[rev-vdW-DF2] Si(110) with adsorbed H covering the rest of the surface, band of the Si-H stretch of SiH bonded to three Si (2 modes per cell) at the reacting site before the step SiH2CH3* → SiH* + CH4(g) (at two bonded surface atoms (Si-SiH2CH3 and Si-H)), 1.3 nm² surface cell (remark: not checked against measurements): infrared intensity (per cell, field normal to the surface) = 11 km/mol
[DFT-PBEsol] amorphous SiO2 with 4.1 OH per nm², band of the Si-O stretch of OH bonded to Si (mixed with the bend of OH bonded to Si; motion of the slab's own bonds; the higher in wavenumber of 2 such; one mode per cell) at the reacting site after the step O-H* + O-HfCl3* → (O)2HfCl2* + HCl (earlier: HfCl4 binds at O-H and loses Cl as HCl), 1.5 nm² cell (remark: not checked against measurements; one small patch, and a learned potential made the glass; the product may have lower forms; rough, from few k-points): infrared intensity (per cell, summed over both in-plane directions) = 420 km/mol